First-principles data

Within r2SCAN+rVV10, AgLaSe2 [No. 14] (T = 300 K) is found to have a frequency below which heat is carried in 100 nm grains (50%) of 33 cm-1 and a frequency below which heat is carried in 100 nm grains (90%) of 112 cm-1.
Within r2SCAN+rVV10, ReO3F [No. 13] (T = 300 K) is found to have a frequency below which heat is carried in 100 nm grains (50%) of 42 cm-1 and a frequency below which heat is carried in 100 nm grains (90%) of 654 cm-1.
Mg3TeSe2 [Cc] (at 300 K) was studied in r2SCAN+rVV10, where its frequency below which heat is carried in 100 nm grains (50%) equals 54 cm-1 and its frequency below which heat is carried in 100 nm grains (90%) equals 107 cm-1.
Within r²SCAN, CrBaSe2F [No. 11] (T = 300 K) is found to have a frequency below which heat is carried in 100 nm grains (50%) of 56 cm-1 and a frequency below which heat is carried in 100 nm grains (90%) of 138 cm-1.
Within r2SCAN+rVV10, BeCdTe2 [No. 122] (T = 600 K) is found to have a frequency below which heat is carried in 100 nm grains (50%) of 40 cm-1 and a frequency below which heat is carried in 100 nm grains (90%) of 119 cm-1.
PtCaF6 [No. 163] (T = 300 K) was studied in r²SCAN, where its frequency below which heat is carried in 100 nm grains (50%) equals 50 cm-1 and its frequency below which heat is carried in 100 nm grains (90%) equals 239 cm-1.
TaFeLaCaO6 [No. 7] (T = 300 K) was studied in r2SCAN+U, where its frequency below which heat is carried in 100 nm grains (50%) equals 59 cm-1 and its frequency below which heat is carried in 100 nm grains (90%) equals 280 cm-1.
Within r2SCAN+rVV10, Zr3Ba2S8 [No. 12] (T = 600 K) is found to have a frequency below which heat is carried in 100 nm grains (50%) of 38 cm-1 and a frequency below which heat is carried in 100 nm grains (90%) of 128 cm-1.